Compound	Symmetry	Method	ΔHf [eV atom⁻¹]
Hf2 N1 Pd1	Cmcm	SevenNet-l3i5 (machine-learned potential)	-1.2